DFT results

cubic SrSnO3 (Pm-3m, cubic)
functional: r2SCAN
crystal density: 6.30 g/cm³
decomposition energy ΔE_d (compound minus competing phases): 36 meV per atom
cohesive energy per atom: 5.13 eV/atom
measured: SrSnO3 (perovskite, Pnma): density = 6.434 g/cm³ (from unit-cell volume)